{"formula": "reaction Hdmap* → dmap* + H* on Ni/Si-terminated NiSi(010) (axes b < a < c)", "case": "Hdmap: 1-dimethylamino-2-propanol, dmap: 1-dimethylamino-2-propoxide", "xc": "RPBE//rev-vdW-DF2", "remark": "not checked against measurements", "Δ_rE for separately adsorbed species [eV]": -1.05}
{"formula": "monoclinic ZrO2", "case": "lead on the zirconium site (Pb_{Zr}), charge -2, atom: Zr with 7 O at 1.96 to 2.28 Å, 4.0 Å from the defect", "xc": "PBEsol ΔSCF on r2SCAN geometries", "remark": "such values missed their lab check, which had only other elements", "Zr 3d core-level binding energy shift from the defect-free crystal [eV]": -0.59}
{"formula": "NH3 adsorbed on α-quartz SiO2(10-10) with 7.6 vicinal silanols per nm²", "case": "coverage 0.76 per nm², intact", "xc": "CCSD(T)-corrected RPA+rSE//r2SCAN+rVV10", "remark": "this method missed its lab check", "adsorption energy E_ads (negative = exothermic) [eV]": -0.66}
{"formula": "Ru(10-10) slab, initially bare, with O surface coverage of 6.5 atoms per square nanometre", "case": "0.92 nm² cell", "xc": "r2SCAN+rVV10", "remark": "r2SCAN+rVV10's magnetism here may be an artefact", "mean Bader charge before modification of surface Ru bonded to 1 O of the added atoms [e]": -0.04, "final-state mean Bader charge of surface ruthenium bonded to 1 added O [e]": 0.28, "d_bb(Ru–Ru), mean over intact back bonds, before modification, surface Ru bonded to 1 added O [Å]": 2.637, "avg. Ru-Ru back bond length, modified surface, intact bonds, surface Ru with 1 added O [Å]": 2.654}
{"formula": "bare Mo(110) surface", "case": "reaction ZnEt* → Zn* + Et* (further dissociation; following ZnEt2 → ZnEt* + Et*; the grafted Zn is bonded to three Mo of the surface), 1.12 nm² cell", "xc": "transition-state theory on r2SCAN+rVV10", "remark": "not checked against measurements", "log10 k (k in s⁻¹) at 100 °C": 9.5, "log10 k (k in s⁻¹) at 200 °C": 10.0, "log10 k (k in s⁻¹) at 300 °C": 10.4, "log10 k (k in s⁻¹) at 400 °C": 10.7}
{"formula": "Gd_Hf + V_O complex at the (010)-plane 180° domain wall in Pca2₁ orthorhombic HfO2", "case": "with the tetragonal pattern reversed and the polar layers in register, which is locally Pbca, charge +1, defect at (0, 0, 0) and (0.25, -0.25, -0.25) of the non-polar parent's cell, 3-fold O site, one defect per 53 Å² of wall, wall moving with oxygen crossing the cation plane", "xc": "r2SCAN+rVV10", "remark": "not checked against measurements", "activation energy for motion of an equal area of pristine domain wall [eV]": 0.826}
{"formula": "the gas-phase dissociative electron attachment e⁻ + GeH3(NHtBu) → GeH2(NHtBu)⁻ + H", "xc": "PBE0-D3(BJ)//ωB97X-D3(BJ)", "remark": "not checked against measurements", "thermodynamic threshold (T = 0 K) [eV]": 1.84}
{"formula": "electron-attachment-induced fragmentation of gaseous As(OH) into OH⁻ and a neutral arsenic atom", "xc": "PBE0-D3(BJ)//ωB97X-D3(BJ)", "remark": "not checked against measurements", "thermodynamic threshold (T = 0 K) [eV]": 1.62}
{"formula": "Hf2Cd", "sg": "I4/mmm", "xc": "PBEsol + Boltzmann transport with electron-phonon scattering", "remark": "the same calculation in r2SCAN missed its lab check", "ρ_ph along the a axis at 295 K [micro-ohm cm]": 29.9, "electron-phonon resistivity at 295 K along [001] [micro-ohm cm]": 39.5, "phonon-limited electrical resistivity at 295 K from the direction-averaged conductivity [micro-ohm cm]": 32.5, "λ_mfp at 295 K, from ρλ/ρ_e-ph [nm]": 4.68}
{"formula": "pristine Ir(111)", "case": "surface Ir atom (bonded to 9 Ir, and to Cl and Mo of the adsorbate; 0.1 Å above the adsorbate-free surface's top heavy atom; one of 2 alike) beside intact adsorbed MoCl5, coverage 0.98 per nm²", "xc": "PBEsol ΔSCF on r2SCAN+rVV10 geometries", "remark": "its lab check passed, but had no case like this; may be in another magnetic state", "Fermi-referenced Ir 4f7/2 XPS binding energy calibrated to a single measured peak [eV]": 60.58, "Ir 4f7/2 core-level shift with respect to the substrate line [eV]": -0.23}
{"formula": "InNbS2", "sg": "P-6m2", "case": "r2SCAN structure", "xc": "r2SCAN + spin-orbit coupling", "resistivity–mean free path product for transport along a, constant-λ approximation [×10⁻¹⁶ Ω m²]": 22.2, "ρλ along the c axis at constant λ [×10⁻¹⁶ Ω m²]": 38.2, "ρ×λ figure of merit (constant mean free path, from the isotropic average of the conductivity tensor) [×10⁻¹⁶ Ω m²]": 25.8}
{"formula": "Si-substituted wurtzite AlN (cation-site fraction 6.25%) with compensating cation vacancies (cation-site fraction 2.08%)", "case": "(0001) film at -3% biaxial strain, one quasi-random Al44Si3N48 cell", "xc": "DFT (r2SCAN)", "remark": "the same calculation in HSE06 missed its lab check", "calculated E_gap (counting any defect levels) [eV]": 3.4}
{"formula": "Pd2Sn", "sg": "Pnma", "case": "r2SCAN structure, axes b < a < c", "xc": "r2SCAN + spin-orbit coupling", "average Fermi velocity [×10⁵ m/s]": 6.99}
{"formula": "cubic diamond (C)", "case": "tin on a lattice site (Sn_{C}), neutral", "xc": "DFT-PBEsol", "remark": "from a small supercell, whose images affect the defect strongly", "on-site IFC of Sn (isotropic) [eV/Å²]": 51.9}
{"formula": "isolated neutral Al–Tl diatomic system", "case": "lowest electronic state found, spin-unrestricted", "xc": "scalar-relativistic r2SCAN", "⟨S**2⟩ at r = 0.25 Å": 0.00, "⟨S**2⟩ at r = 0.3 Å": 0.00, "⟨S**2⟩ at r = 0.35 Å": 0.00, "⟨S**2⟩ at r = 0.4 Å": 0.00, "⟨S**2⟩ at r = 0.45 Å": 0.00, "⟨S**2⟩ at r = 0.5 Å": 0.00}
{"formula": "the gas-phase dissociative electron attachment e⁻ + GeEtCl3 → GeCl3⁻ + C2H5", "xc": "B2GP-PLYP-D3(BJ)//ωB97X-D3(BJ)", "remark": "not checked against measurements", "thermodynamic threshold (T = 0 K) [eV]": -0.55}